crystal, space group, case, method, result, expt.
tetragonal perovskite lead titanate, -, -1% (110) biaxial strain, DFT (PBEsol), static relative permittivity 86.0, unstrained PbTiO3 (P4mm): static permittivity 190 (298 K)
ZnCdCl₄, -, "two-dimensional structure, biaxial strain ε∥ = +0.5%", r2SCAN meta-GGA, electron affinity (EA) 3.60 eV, -
ZrO2, I41/amd, on the lattice of TiO2, r2SCAN meta-GGA, mh* (harmonic average over directions) 0.948 m_e, -
Nowotny–Juza lithium zinc phosphide, -, uniaxially strained by +1% along [001], GW (G0W0@PBE), calculated minimum direct band gap 2.425 eV, -